Computed values

| crystal | symmetry | system | theory | remark | result |
|---|---|---|---|---|---|
| hydroxylated monoclinic HfO2(-111) surface with terminal and bridging OH densities of 2.3 and 2.3 nm⁻², respectively | - | reaction O-H* + NiCp2 → O-Ni(C5H5)* + CpH (first ligand exchange), surface cell area 1.31 nm² | transition-state theory on r²SCAN+rVV10 | this method missed its lab check on barriers; a higher saddle may lie on the way; a spin crossing wasn't calculated; the saddle may be that of another motion | log10 of the rate constant in s⁻¹ from an intermediate at 100 °C -1.4; log10 of the rate constant in s⁻¹ from an intermediate at 200 °C 1.8; log10 of the rate constant in s⁻¹ from an intermediate at 300 °C 3.9; log10 of the rate constant in s⁻¹ from an intermediate at 400 °C 5.4 |
| alpha-quartz SiO2 | P3_221, no. 154 | magnesium–sulfur complex (MgSi–SO), charge -1, spin 1/2, about C1 symmetry, nucleus: O with 2 Si at 1.61 Å, 3.08 Å from the atom with the most spin | HSE06 hybrid DFT | - | oxygen-17 hyperfine interaction tensor eigenvalue closest to zero -0.69 MHz; ¹⁷O principal hyperfine coupling constant (middle by magnitude) -0.82 MHz; largest-magnitude principal value of the ¹⁷O hyperfine tensor -5.81 MHz; core-polarization contribution to the ¹⁷O isotropic hyperfine coupling constant 1.17 MHz |